Calculated properties

r²SCAN gives NaSnS2 in R-3m an enthalpy of formation of -0.8 eV atom⁻¹.

r²SCAN predicts that KB2PO6 in Cc has an enthalpy of formation of -2.5 eV atom⁻¹.